At the DFT-PBEsol level, monoclinic ordered Mg0.75Zn0.25Se0.25Te0.75 [Cm, monoclinic] shows a lowest ω_opt(Γ) (< 0 if imaginary) of 37.54 cm⁻¹, an ε∞ (isotropic average) of 6.181 and a long-wavelength index of refraction (isotropic average) of 2.486. At the DFT (r2SCAN) level, orthorhombic KNbS3 [Amm2, orthorhombic] (remark: doubtful: it relaxed to a cell whose proportions differ from the given one's by over 8%) shows a lowest ω_opt(Γ) (< 0 if imaginary) of 60.64 cm⁻¹. According to r²SCAN+D3(BJ), rhombohedral PbBrI [R-3m, rhombohedral] (at 1 GPa) has a lowest ω_opt(Γ) (< 0 if imaginary) of 20.79 cm⁻¹. At the DFT-PBEsol level, tetragonal ordered Mg0.25Zn0.75O [P-4m2, tetragonal] shows a lowest ω_opt(Γ) (< 0 if imaginary) of 99.72 cm⁻¹, an average κL at 300 K of 31.96 W m⁻¹ K⁻¹, a phonon thermal conductivity perpendicular to the c-axis at 300 K of 34.60 W m⁻¹ K⁻¹, a c-axis κ_lat at 300 K of 26.68 W m⁻¹ K⁻¹ and a mean κ_lat of the monoisotopic crystal at T = 300 K of 34.47 W m⁻¹ K⁻¹. According to DFT-PBEsol, hexagonal KRhO2 [P6_3/mmc, hexagonal] has a lowest ω_opt(Γ) (< 0 if imaginary) of 66.82 cm⁻¹, an average κL at 300 K of 36.08 W m⁻¹ K⁻¹, a phonon thermal conductivity perpendicular to the c-axis at 300 K of 50.17 W m⁻¹ K⁻¹, a c-axis κ_lat at 300 K of 7.876 W m⁻¹ K⁻¹, a mean κ_lat of the monoisotopic crystal at T = 300 K of 37.62 W m⁻¹ K⁻¹ and an ε∞ (isotropic average) of 6.769. At the DFT-PBEsol level, rhombohedral B4PAs2Sb [R3m, rhombohedral] (-0.5% biaxial strain in the (11-20) plane) shows a lowest ω_opt(Γ) (< 0 if imaginary) of 89.54 cm⁻¹. At the DFT-PBEsol level, monoclinic BaPbZnO2Br2 [Cm, monoclinic] shows a lowest ω_opt(Γ) (< 0 if imaginary) of 54.48 cm⁻¹, an ε∞ (isotropic average) of 4.814 and a long-wavelength index of refraction (isotropic average) of 2.194. At the PET-MAD-S 1.6 (machine-learned potential) level, trigonal Pb2CdSe2Te [P-3m1, trigonal] shows a lowest ω_opt(Γ) (< 0 if imaginary) of 37.61 cm⁻¹. At the DFT-PBEsol level, tetragonal Pt2CdCu [P4/mmm, tetragonal] shows a lowest ω_opt(Γ) (< 0 if imaginary) of 82.75 cm⁻¹, a phonon contribution to the basal-plane electrical resistivity at 300 K of 4.004 μΩ·cm, a ρph(300 K) along c of 4.307 μΩ·cm, an electron-phonon coupling constant λ of 0.164 and a mean free path of electrons at 300 K of 25.44 nm. According to DFT-PBEsol, CdBe5S4Te2 [P3m1] has a lowest ω_opt(Γ) (< 0 if imaginary) of 38.73 cm⁻¹. According to PET-OMat-S (machine-learned potential), trigonal ordered Rb0.5Na0.5ZnP [P-3m1, trigonal] has a lowest ω_opt(Γ) (< 0 if imaginary) of 57.83 cm⁻¹. At the DFT-PBEsol level, chalcopyrite NaPN2 [I-42d] shows a lowest ω_opt(Γ) (< 0 if imaginary) of 149.9 cm⁻¹, an average κL at 300 K of 15.41 W m⁻¹ K⁻¹, a c-axis κ_lat at 300 K of 14.54 W m⁻¹ K⁻¹ and a mean κ_lat of the monoisotopic crystal at T = 300 K of 15.41 W m⁻¹ K⁻¹.